First-principles data

r2SCAN predicts that Na6CuPt2O6 (Immm) has a volume of 13.4 Å³/atom.